HSE06 hybrid DFT run on LaCu10In (Pmmm), Pt atom occupying a Cu lattice site (Pt_Cu) (site 3 of 5), 1/20 substitution finished: DOS within ~0.4 eV of E_F = 0.327 states/eV per atom
rev-vdW-DF2 run on In2S5 (C2/m) finished: formation energy = -0.33 eV per atom